Calculated properties

Task: estimate the DFT-r2SCAN result for orthorhombic CaAgSi2 in Cmcm, No. 63.
Answer: resistivity × MFP, worst axis 35.7 ×10⁻¹⁶ Ω m²

Task: estimate the DFT-r2SCAN result for trigonal HfZrCS in P-3m1, No. 164.
Answer: resistivity × MFP, worst axis 52.6 ×10⁻¹⁶ Ω m²

Q: What does DFT-r2SCAN give for FeNiAu2 in P4mm?
A: The resistivity × MFP, worst axis is 13.1 ×10⁻¹⁶ Ω m² and the transport spin polarisation is 70 %.

Task: estimate the DFT-r2SCAN result for monoclinic YAu2Zn3 in C2/m, No. 12.
Answer: resistivity × MFP, worst axis 31.3 ×10⁻¹⁶ Ω m²

Q: What does DFT-r2SCAN give for ZrTiCS in P-3m1?
A: The resistivity × MFP, worst axis is 57.3 ×10⁻¹⁶ Ω m².

Q: What does DFT-r2SCAN give for trigonal Mn2Ni3Ga in P-3m1, No. 164?
A: The resistivity × MFP, worst axis is 11.2 ×10⁻¹⁶ Ω m² and the transport spin polarisation is 68 %.

Q: What does DFT-r2SCAN give for SrMgPd2Ga2 in P-3m1?
A: The resistivity × MFP, worst axis is 29.5 ×10⁻¹⁶ Ω m².

Q: What does DFT-r2SCAN give for trigonal HfTi3Bi2As2 in P3m1, No. 156?
A: The resistivity × MFP, worst axis is 50.6 ×10⁻¹⁶ Ω m².

Task: estimate the DFT-r2SCAN result for orthorhombic ZrCrSi in Pnma, No. 62.
Answer: resistivity × MFP, worst axis 59.1 ×10⁻¹⁶ Ω m²

Q: What does DFT-r2SCAN give for Y2Pt3AuGa4 in P-4m2?
A: The resistivity × MFP, worst axis is 34.7 ×10⁻¹⁶ Ω m².

Task: estimate the DFT-r2SCAN result for orthorhombic Ca6GaGe2 in Immm, No. 71.
Answer: resistivity × MFP, worst axis 79.9 ×10⁻¹⁶ Ω m² and transport spin polarisation -23 %

Task: estimate the DFT-r2SCAN result for tetragonal Ca2NiPd3Ga4 in P-4m2, No. 115.
Answer: resistivity × MFP, worst axis 20.0 ×10⁻¹⁶ Ω m² and transport spin polarisation 11 %

Task: estimate the DFT-r2SCAN result for Sc2Cu3Ga in Fmmm.
Answer: resistivity × MFP, worst axis 15.8 ×10⁻¹⁶ Ω m²

Q: What does DFT-r2SCAN give for orthorhombic La2NiGe in Pnma, No. 62?
A: The resistivity × MFP, worst axis is 52.3 ×10⁻¹⁶ Ω m².

Task: estimate the r2SCAN+U result for monoclinic Ni3Co3Te2O16 in Cm, No. 8.
Answer: resistivity × MFP, worst axis 240 ×10⁻¹⁶ Ω m² and transport spin polarisation 100 %

Task: estimate the DFT-r2SCAN result for tetragonal BaMgInSn2 in I-4m2, No. 119.
Answer: resistivity × MFP, worst axis 38.5 ×10⁻¹⁶ Ω m²